First-principles data

| crystal | symmetry | system | theory | remark | E$_{surf}$ [J/m^2] |
|---|---|---|---|---|---|
| CoAuSn4 | R-3m | (11-20) surface, 13.4 Å film | HSE | doubtful: it includes the strain energy of another functional's geometry | 0.64 |